Simulation summary

a-InGaZnO4 at a low density of 5.24 g/cm³, Zn atom (bonded to 4 O at 1.94 to 2.10 Å) (the higher in coupling of 2 such), defect-free, quenched sample 6
functional: HSE06 on r2SCAN geometries
remark: such values missed their lab check; a learned potential made the glass
C_Q(⁶⁷Zn): 26.8 MHz